## Mg₅ScLa₂ (I4/mmm)
r²SCAN results
shortest Mg–Mg bond length: 3.10 Å
dNN(Sc–Mg): 3.10 Å
dNN(La–Mg): 3.39 Å

## P₄S₇ (P2₁/c)
r²SCAN+rVV10 results
dNN(P–S): 1.93 Å

## CeCaLi₂Te₄ (P2/m)
r²SCAN+rVV10 results
dNN(Li–Te): 2.98 Å
dNN(Ce–Te): 3.04 Å
dNN(Ca–Te): 3.13 Å

## NaCuPO4 (P212121)
r²SCAN+U results
dNN(P–O): 1.53 Å
dNN(Cu–O): 1.91 Å
dNN(Na–O): 2.42 Å

## C₈H₃Br₂NO₂ (P1̄)
r²SCAN+rVV10 results
dNN(H–N): 1.03 Å
dNN(C–H): 1.08 Å
dNN(C–O): 1.21 Å
shortest C–C bond length: 1.38 Å
dNN(C–Br): 1.88 Å

## Ga₈AgPd₂ (C2/m)
r²SCAN results
dNN(Pd–Ga): 2.51 Å
dNN(Ag–Ga): 2.60 Å

## PtRh₂W (I4/mmm)
r²SCAN results
dNN(Rh–Pt): 2.73 Å
dNN(W–Rh): 2.73 Å

## Np₂AuI₈ (P1̄)
r²SCAN+rVV10 results
dNN(Au–I): 2.58 Å
dNN(Np–I): 2.91 Å

## AgPd₃Mg₅ (P6₃/mcm)
r²SCAN results
dNN(Mg–Pd): 2.63 Å
dNN(Mg–Ag): 2.78 Å
shortest Mg–Mg bond length: 2.80 Å

## Na₂NiCO₇S (P2₁/m)
r²SCAN+U results
dNN(C–O): 1.25 Å
dNN(S–O): 1.47 Å
dNN(Ni–O): 2.02 Å
dNN(Na–O): 2.23 Å

## BaInNpBr6 (P-31c)
r²SCAN+U results
dNN(Np–Br): 2.92 Å
dNN(Ba–Br): 3.23 Å
dNN(In–Br): 3.33 Å

## Ru₅WSc₂Si₂ (P4/mbm)
r²SCAN results
dNN(Ru–Si): 2.35 Å
dNN(W–Ru): 2.63 Å
dNN(Sc–Si): 2.78 Å

## Hg₂Zn₂O₂(SeO₄)₂·H₂O (Pbcm)
r²SCAN results
dNN(H–O): 0.99 Å
dNN(Se–O): 1.64 Å
dNN(Zn–O): 2.02 Å
dNN(Hg–O): 2.04 Å

## RuAs3 (P-1)
r²SCAN results
dNN(Ru–As): 2.40 Å
shortest As–As bond length: 2.41 Å

## Au₂PdSr₈ (C2/m)
r²SCAN results
dNN(Sr–Pd): 2.98 Å
dNN(Sr–Au): 3.16 Å

## KNpO2(NO3)3 (C2/c)
r²SCAN+U results
dNN(N–O): 1.21 Å
dNN(Np–O): 1.74 Å
dNN(K–O): 2.83 Å